Simulation summary

compound; symmetry; system; theory; remark; result
SiC; F-43m, No. 216; nickel replacing silicon at the carbon core of the Lomer edge dislocation, Burgers vector 1/2⟨110⟩, line along ⟨110⟩, glide plane (001), core structure: 5/7 ring, one defect per 12.3 Å of line; HSE06 on r2SCAN geometries; "the same calculation in r2SCAN missed its lab check in Si; the crystal between the cell's cores is strongly sheared"; "dislocation binding energy for a Fermi level 0.34 eV above the valence band maximum, positive if attractive 1.74 eV; dislocation binding energy for a Fermi level 2.18 eV above the valence band maximum, positive if attractive 1.82 eV"
AlN; P6₃mc, No. 186; Ge_Al at an a-type edge threading dislocation, Burgers vector 1/3⟨11-20⟩, line along [0001], glide plane (1-100), core structure: 4 ring, one defect per 10.0 Å of line; dielectric-dependent r2SCAN hybrid on r2SCAN geometries; "the same calculation in r2SCAN missed its lab check in Si; the clean core has a lower form, which was corrected for; the core shifts or is rebuilt, so it depends on the defects' spacing"; segregation energy from the bulk (charge state +1) to the dislocation core (charge state -1), Fermi level at mid-gap, sign chosen so that positive means attraction 0.91 eV